Q: What does DFT-r2SCAN give for the (100) surface of SrZnGa (space group Imm2) (4.6 Å film)?
A: The mean density of states in a window of roughly ±0.2 eV centred on EF is 0.658 states/eV per atom.